DFT results

Task: estimate the r2SCAN result for antiperovskite CInTi3 [Pm-3m].
Answer: calculated bandgap energy 0.0 eV

Task: estimate the r2SCAN+rVV10 result for barium calcium carbonate (BaCa(CO3)2) [R3m].
Answer: formation energy per atom -2.4 eV atom⁻¹

Task: estimate the r2SCAN+U result for 12R-Ba4CeMn3O12.
Answer: formation energy per atom -2.8 eV atom⁻¹

Task: estimate the r2SCAN result for KLuSe2 [I41/amd] (nonmagnetic calculation).
Answer: formation energy per atom -1.8 eV atom⁻¹

Q: What does r2SCAN+U give for Cs3Fe5O10 [P1]?
A: The mean atomic volume is 20 A^3/atom.

Task: estimate the r2SCAN result for Ba2LaO6Ta [I4/m].
Answer: mean atomic volume 16 A^3/atom

Task: estimate the r2SCAN+rVV10 result for BrGd2IO2 [P4mm].
Answer: crystallographic density Dx 6.87 g cm⁻³, energy relative to competing phases 5 meV atom⁻¹ and atomisation energy per atom 5.97 eV atom⁻¹

Q: What does r2SCAN+U give for CoGeF8 [P-1]?
A: The maximum local magnetic moment is 2.27 Bohr magnetons, the saturation magnetic polarisation Js is 0.00 T and the energy of the lowest non-ferromagnetic order relative to the ferromagnetic state is -1 meV per magnetic atom.

Task: estimate the PBE result for dirubidium trisulfide (Rb2S3) [Cmc21].
Answer: formation energy per atom -0.8 eV atom⁻¹

Task: estimate the r2SCAN result for Cu4Ge2NiS7 [C2].
Answer: mean atomic volume 18 A^3/atom

Task: estimate the HSE06 result for AuNa2RbS2 [C2/c].
Answer: energy relative to competing phases -1 meV atom⁻¹

Task: estimate the r2SCANh result for Ba2LuNbO6 [Fm-3m].
Answer: formation energy per atom -3.4 eV atom⁻¹